DFT results

With PBEsol, we obtain for InGa6N2Sb5 [R3m] a density of states within about 0.4 eV of the Fermi energy of 0.157 states/eV per atom. Calculations on Pt3NbS6Se2 [P2/m] (at 4 GPa) with LDA (remark: doubtful) yield a density of states within about 0.4 eV of the Fermi energy of 0.376 states/eV per atom. Calculations on ReMo2WS8 [P3m1] (ε_biax = +2% in the (0001) plane, all other strains zero) with optB88-vdW (remark: doubtful: the average over energy may be far from the value at the Fermi level itself, and can even change the other way) yield a density of states within about 0.4 eV of the Fermi energy of 0.259 states/eV per atom. With r2SCAN, we obtain for CuRh2P2I2 [F-43m] (remark: doubtful) a density of states within about 0.4 eV of the Fermi energy of 0.528 states/eV per atom.